First-principles data

Compound & System & Functional & Remark & net number of Ir atoms deposited per unit area per cycle at 400 °C [atoms/nm²] \\
\hline
thermal ALD of Ir on Ir(111) using Ir(acac)3 and NH3 & doses: 10 Pa for 2 s then 100 Pa for 10 s, with 5 s purges, acac: acetylacetonate & a mean-field microkinetic model on r2SCAN+rVV10//rev-vdW-DF2 (worse than guessing on published processes) & this model missed its lab check; the model has no sink for the precursor's carbon, so any that stays limits growth; self-limited growth & 0.87 \\